First-principles data

| formula | symmetry | case | functional | remark | result |
|---|---|---|---|---|---|
| Li2Ba2US5 | C2/m | at 600 K | DFT (r2SCAN) | - | median speed (heat carriers along the best direction) 1.8 km/s; median lifetime (heat carriers along the best direction) 5.6 ps |
| monoclinic ZrTe5 (zirconium pentatelluride) | Cm | conduction-band electrons | r2SCAN+SOC | The undoped crystal's own electrons and holes change the coefficient by 10 μV/K or more up to 10¹⁸ per cm³ at 300 K, up to 10¹⁹ at 600 K and up to 10²⁰ at 900 K, and the second set's often at heavier doping and lower temperature too. Those values, of which some even have their sign reversed, hang on the gap, and on giving electrons and holes the same relaxation time. r2SCAN usually makes a gap too narrow. HSE06 gives these bands a gap of 0.29 eV | highest power factor over relaxation time (300 K) 11 ×10¹⁰ W/(m K² s); highest power factor over relaxation time (600 K) 37 ×10¹⁰ W/(m K² s); highest power factor over relaxation time (900 K) 59 ×10¹⁰ W/(m K² s) |